Computed values

[DD-PBE0 on HSE06 geometries] bixbyite In2O3 [Ia-3], N on O's site next to Zn on In's site, charge +1, spin 1/2, on the In site with 6 O at a mean 2.19 Å, about C1 symmetry, nucleus: In with 5 O at 2.09 to 2.19 Å, 3.44 Å from the atom with the most spin: quadrupolar coupling constant CQ of ¹¹⁵In = 299 MHz, N↑ − N↓ in the atom's Voronoi cell = 0.001 electrons